First-principles data

| crystal | space group | system | method | remark | result |
|---|---|---|---|---|---|
| hexagonal CaYPt4In2 | P-6m2 | (11-20) facet, 11.3 Å thick film | r²SCAN | - | avg. NN distance rNN 2.772 Å; extent of the slab's atomic coordinates along the surface normal 9.341 Å; minimum distance between any two atoms 2.689 Å |
| rhombohedral Cd5Zn2Se2Te5 | R3m | - | PBEsol | - | unit-cell edge length a 4.407 Å; c 75.93 Å |
| orthorhombic HfZr3Bi4 | Pmmn | Sn_Bi center (site 1 of 3), 1-in-16 replacement | MS0 | doubtful: it includes the strain energy of another functional's geometry | energy of substitution -0.1 eV |
| Ba9In4 | I4/m | (101) surface, 5.4 Å film | r²SCAN | - | avg. NN distance rNN 3.610 Å; extent of the slab's atomic coordinates along the surface normal 3.924 Å; minimum distance between any two atoms 3.576 Å |